DFT results

Crystal  Symmetry  System  Theory  Remark  ω_max(Γ) [cm^-1]
Mg2Mn2SeTe3  No. 115  -  PET-OMat-S (machine-learned potential)  not the ground state; without LO-TO splitting  285
MgAuCuSn  F-43m  -  HSE06 hybrid DFT  without LO-TO splitting  202
Al2S3  No. 12  (001)-plane biaxial strain: -3%, cell clamped out of plane  r²SCAN+D3(BJ)  without LO-TO splitting  577
NbVRu2  No. 123  -  MACE-MPA-0 (machine-learned potential)  without LO-TO splitting  238